DFT results

RuWCN (I41md) by r2SCAN+SOC => calculated E_gap 0.00 eV
KZnSH (R-3m) by DFT-PBEsol => B_0 39 GPa